Computed values

We ran HSE06 hybrid DFT on a Cu_{C} center in orthorhombic C1 N4 Si2 in #41 (remark: this method missed its lab check on levels) and found that its ZPL energy for hole capture by the -2 charge state is 3.30 eV, its relaxation energy for hole capture in charge state -2 is 0.90 eV, its mean phonon energy of the q → q + 1 hole-capture transition with q = -2 is 79 meV, its lower limit of the Huang-Rhys parameter for hole capture at q = -2 is 11.5, its classical nonradiative hole-trapping barrier (defect charge -2 before capture) is 1.59 eV and its luminescence peak if a centre of charge -2 captures a hole radiatively is 2.40 eV.